Computed values

r2SCAN run on SnPd6La (Fm-3m) finished: signed distance to the hull of all other phases (positive above) = 19 meV/atom, electronic density of states at the Fermi level N(E_F) = 0.27 per eV per atom
r2SCAN run on Na3Bi2O6 (P2/c) finished: signed distance to the hull of all other phases (positive above) = 36 meV/atom
r2SCAN run on LuRbCs2H6 (Fm-3m) finished: signed distance to the hull of all other phases (positive above) = 34 meV/atom
r2SCAN+rVV10 run on PdAlTe2 (P-3m1) finished: signed distance to the hull of all other phases (positive above) = 147 meV/atom, electronic density of states at the Fermi level N(E_F) = 0.29 per eV per atom
r2SCAN run on Al5Pt2Ir7Zr3Ba2 (Amm2) finished: signed distance to the hull of all other phases (positive above) = 48 meV/atom, electronic density of states at the Fermi level N(E_F) = 0.35 per eV per atom
LAK run on Sr18Zn35Si3P34 (P3m1) finished: signed distance to the hull of all other phases (positive above) = 31 meV/atom
r2SCAN run on CoTeSe (Pbca) (remark: with spin-orbit coupling) finished: signed distance to the hull of all other phases (positive above) = 41 meV/atom
r2SCAN run on TlTaF6 (R-3) finished: signed distance to the hull of all other phases (positive above) = -50 meV/atom